We ran HSE06 hybrid DFT on TiS3 (P2_1/m) and found that its isolated monolayer bandgap (HSE06) is 1.12 eV.
We ran the single-layer tool (HSE06, on r2SCAN+rVV10's structure) on alpha-GeS and found that its isolated monolayer bandgap (HSE06) is 2.41 eV.
When 2H-WTe2 (P63/mmc) is calculated with the single-layer tool (HSE06, on r2SCAN+D4's structure), the isolated monolayer bandgap (HSE06) is 1.46 eV.
We ran the single-layer tool (HSE06, on r2SCAN+D4's structure) on ZrSeS (P3m1) and found that its isolated monolayer bandgap (HSE06) is 1.49 eV.
When As2Te2Se (R-3m) is calculated with the single-layer tool (HSE06, on r2SCAN+rVV10's structure), the isolated monolayer bandgap (HSE06) is 1.21 eV.
We ran the single-layer tool (HSE06, on r2SCAN+D4's structure) on 1T-ZrSe2 (P-3m1) and found that its isolated monolayer bandgap (HSE06) is 1.21 eV.
We ran the single-layer tool (HSE06, on r2SCAN+D4's structure) on As2SeS2 (P2_1/c) and found that its isolated monolayer bandgap (HSE06) is 2.94 eV.
We ran the single-layer tool (HSE06, on r2SCAN+rVV10's structure) on InGeSe (R-3m) and found that its isolated monolayer bandgap (HSE06) is 1.53 eV.